amorphous Al-Si-Hf-O (cation ratio Al:Si:Hf = 42:40:18); r2SCAN+rVV10 (remark: a learned potential made the glass); density ρ 3.954 g cm⁻³; Young's modulus of elasticity 107.518 GPa; average coordination number of the cations 4.572; avg. bond length 1.816 angstrom; ΔEf -3.177 eV atom⁻¹
amorphous La-doped SiO2 (7 cation % La); r2SCAN+rVV10 (remark: a learned potential made the glass); density ρ 2.483 g cm⁻³; Young's modulus of elasticity 65.505 GPa; average coordination number of the cations 4.104; avg. bond length 1.695 angstrom; ΔEf -3.018 eV atom⁻¹
amorphous Ta-Ba-O (cation ratio Ta:Ba = 72:28); r2SCAN+rVV10 (remark: a learned potential made the glass); density ρ 7.15 g cm⁻³
amorphous germanium-selenium-sulfur (39 at.% Ge, 50 at.% Se and 11 at.% S); r2SCAN+rVV10 (remark: a learned potential made the glass); density ρ 4.212 g cm⁻³; Young's modulus of elasticity 22.414 GPa; ⟨CN⟩ 2.747; avg. bond length 2.376 angstrom; ΔEf -0.201 eV atom⁻¹
amorphous In-Sn-Zn-Si-O (cation ratio In:Sn:Zn:Si = 64:18:13:5); r2SCAN+rVV10 (remark: a learned potential made the glass); density ρ 6.52 g cm⁻³
amorphous Ba/Hf-doped La2O3 (5 cation % Ba and 5 cation % Hf); r2SCAN+rVV10 (remark: a learned potential made the glass); density ρ 6.186 g cm⁻³; Young's modulus of elasticity 70.885 GPa; average coordination number of the cations 6.104; avg. bond length 2.437 angstrom; ΔEf -3.615 eV atom⁻¹
amorphous As45Se38S17; r2SCAN+rVV10 (remark: a learned potential made the glass); density ρ 4.11 g cm⁻³
amorphous Ge29Se66S5; r2SCAN+rVV10 (remark: a learned potential made the glass); density ρ 4.036 g cm⁻³; Young's modulus of elasticity 14.513 GPa; ⟨CN⟩ 2.583; avg. bond length 2.366 angstrom; ΔEf -0.179 eV atom⁻¹